When Mg2Be6Te3Se5 (P1) is calculated with HSE06 with spin-orbit coupling where it matters, averaged at 300 K, over all directions, the ⟨m_h*⟩ (HSE06) is 0.58 m0.

When BeB12N2 (R-3m) is calculated with HSE06 with spin-orbit coupling where it matters, averaged at 300 K, over all directions, the ⟨m_h*⟩ (HSE06) is 0.53 m0.